Simulation summary

a 5-layer stack of InSe in AbbA CaaC AbbA CaaC AbbA stacking (registry given bottom first, anions in caps) was studied in rev-vdW-DF2 (remark: not checked against measurements), where its out-of-plane distance between the interfacial atomic planes of layers 1 and 2 from the bottom equals 3.012 angstrom, its out-of-plane distance between the interfacial atomic planes of layers 2 and 3 from the bottom equals 3.008 angstrom, its out-of-plane distance between the interfacial atomic planes of layers 3 and 4 from the bottom equals 3.008 angstrom and its out-of-plane distance between the interfacial atomic planes of layers 4 and 5 from the bottom equals 3.012 angstrom. An O atom (bonded to 2 In and 2 Zn; 3.91 Å from the defect) at an O vacancy holding one H (charge +1; as H on metal; the missing O was bonded to 1 In, 1 Ga and 2 Zn; nearest metals Zn at 1.6 Å, In at 2.0 Å, Ga at 2.5 Å, Zn at 3.1 Å and Zn at 3.3 Å) in a-In–Ga–Zn–O with cation ratio In:Ga:Zn = 1:1:2 was studied in HSE06 on r²SCAN geometries (remark: such values missed their lab check; a learned potential made the glass; includes a lasting rearrangement of the glass), where its oxygen-17 quadrupolar coupling C_Q equals -2.02 MHz.